First-principles data

Formula; Space group; Method; Result
BaZnGa2Sn; Imm2; r2SCAN meta-GGA; N(E_F) 0.25 per eV per atom
NiIr2O6; P321; r2SCAN+U; density of states at the Fermi level with spin-orbit coupling 0.61 per eV per atom
Sr2CoMnO6; I4/mmm; r2SCAN+U; "abs(C_Q) for Co 152 MHz; highest nuclear quadrupole resonance frequency of cobalt 32.5 MHz; EFG tensor eigenvalue V_zz for Mn 2.20 ×10²¹ V/m²; Mn quadrupolar asymmetry parameter η_Q 0.00; abs(C_Q) for Mn 17.6 MHz; highest nuclear quadrupole resonance frequency of manganese 5.27 MHz"
GdPdAl; P-62m; r2SCAN meta-GGA; "per-atom electron population of the occupied Gd(5d) states 2.1; occupied Gd 5d band center relative to the Fermi level -2.38 eV; per-atom electron population of the occupied Gd(4f) states 7.0; occupied Gd 4f band center relative to the Fermi level -5.31 eV; per-atom electron population of the occupied Pd(4d) states 9.2; occupied Pd 4d band center relative to the Fermi level -3.66 eV"